Simulation summary

At the r²SCAN+rVV10 level, KTaO<sub>3</sub> perovskite ((110) film at +2% biaxial strain, space group Cmm2) (remark: not checked against measurements) shows a total-energy difference (strained minus stress-free cell) of 53.7 meV per formula unit and an in-plane stress (σ<sub>xx</sub> + σ<sub>yy</sub>)/2 (tensile positive) of 6.2 GPa.
According to GGA-PBEsol, LaLuO<sub>3</sub> perovskite (orthorhombic Pnma film, (110) epitaxy, isotropic in-plane strain +2%) (remark: not checked against measurements) has a total-energy difference (strained minus stress-free cell) of 17.3 meV per formula unit and an in-plane stress (σ<sub>xx</sub> + σ<sub>yy</sub>)/2 (tensile positive) of 2.7 GPa.